DFT results

Ga3AlN2As2 (Fmm2) by GGA-PBEsol → E_form -0.2 eV atom⁻¹
Hf-Zr-Cu compound HfZr4Cu (P4/mmm) by LAK (remark: doubtful: it includes the strain energy of another functional's geometry) → E_form 0.0 eV atom⁻¹
FeB-type titanium monosilicide (Pnma) by GGA-PBEsol → E_form -0.9 eV atom⁻¹ [measured: formation enthalpy = -39.2 kcal/mol (298 K)]
lithium gallium hydride LiGaH (R-3m) by GGA-PBEsol → E_form -0.2 eV atom⁻¹
La2Zr2BiPb (Imma) by PET-MAD-S 1.6 (machine-learned potential) → E_form -0.7 eV atom⁻¹
SnC6Si (P3m1) by AM05 (remark: doubtful: it includes the strain energy of another functional's geometry) → E_form 1.0 eV atom⁻¹
lithium silver iridium chloride Li2AgIrCl6 (P-3m1) by PET-OMat-S (machine-learned potential) → E_form -1.1 eV atom⁻¹
TaSi5C4Ge2 (P3m1) by HSE06 hybrid DFT → E_form 0.2 eV atom⁻¹
Ta-Nb-Ni compound TaNb3Ni2 (Amm2) by GGA-PBEsol → E_form -0.1 eV atom⁻¹
ScZn2Ge (P4/mmm) by SCAN+rVV10 → E_form -0.5 eV atom⁻¹
HfV2C2 (R-3m) by r2SCAN meta-GGA → E_form -0.7 eV atom⁻¹
hafnium vanadium niobium nitride Hf2V3NbN6 (P-6m2) by GGA-PBEsol → E_form -1.3 eV atom⁻¹
Cd2PbSSeTe (I4mm) by revTPSS → E_form -0.4 eV atom⁻¹
magnesium cadmium oxide Mg3CdO4 (P4/mmm) by r2SCAN+rVV10 (remark: doubtful: it includes the strain energy of another functional's geometry) → E_form -2.5 eV atom⁻¹
Zr3TiSe8 (Cm) by r2SCAN meta-GGA → E_form -1.4 eV atom⁻¹
WRhPtNi (I-4m2) by GGA-PBEsol → E_form -0.3 eV atom⁻¹
magnesium zinc oxide MgZnO2 (P4/mmm) by MACE-MPA-0 (machine-learned potential) → E_form -2.1 eV atom⁻¹
vanadium monoboride (VB) (I41/amd) by HSE06 hybrid DFT (remark: doubtful: it includes the strain energy of another functional's geometry) → E_form -1.0 eV atom⁻¹ [measured: VB (Cmcm): formation enthalpy = -138.49 kJ/mol (298 K)]
CsCaIrH6 (F-43m) by r2SCAN meta-GGA → E_form -0.5 eV atom⁻¹
VHfCN (I41md) by HSE06 hybrid DFT (remark: doubtful: it includes the strain energy of another functional's geometry) → E_form -1.0 eV atom⁻¹
Hf4GeC3 (Pm-3m) by PET-OMAD-S (machine-learned potential) → E_form -0.5 eV atom⁻¹
AlB2-type magnesium diboride by OFR2 → E_form -0.2 eV atom⁻¹ [measured: formation enthalpy = -13.3 kcal/mol (298 K)]
La-Pt-Cu compound LaPt2Cu2 (P4/mmm) by GGA-PBEsol → E_form -0.6 eV atom⁻¹
Rh2In2Sn (P-3m1) by GAM → E_form -0.4 eV atom⁻¹
copper mercury gallium telluride CuHg2GaTe4 (I-42m) by optB88-vdW (remark: doubtful: it includes the strain energy of another functional's geometry) → E_form -0.1 eV atom⁻¹
Ti6CN5 (P-31m) by PET-MAD-S 1.6 (machine-learned potential) → E_form -1.7 eV atom⁻¹
calcium tungsten sulfide CaWS4 (I41/a) by r2SCAN meta-GGA → E_form -1.1 eV atom⁻¹
Nb2TeSe3 (P3m1) by DFT-LDA → E_form -0.8 eV atom⁻¹
As3PO4F4 (P1) by rVV10 → E_form -1.8 eV atom⁻¹
sodium strontium tin telluride Na2SrSnTe4 (I-42m) by r2SCAN meta-GGA → E_form -1.0 eV atom⁻¹
Ni4PtAl5 (P4/mmm) by WC (remark: doubtful: it includes the strain energy of another functional's geometry) → E_form -0.7 eV atom⁻¹
K2Na2STe (P4mm) by PET-OMat-S (machine-learned potential) → E_form -1.0 eV atom⁻¹